Crystal & Symmetry & Case & Method & Directionally averaged hole effective mass (harmonic mean) [m0] \\
\hline
Sn2Ge2SSe3 & Pm & sheet, 2 layers & GLLB-SC & 0.291 \\
Be$_{2}$ZnF$_{6}$ & #21 & - & DFT-PBEsol & 3.668 \\
BN & P-6m2 & sheet, 4 layers & DFT-PBE & 0.916 \\
ordered Rb$_{0.5}$K$_{1.5}$HgO$_2$ & #38 & - & DFT-PBE & 2.431 \\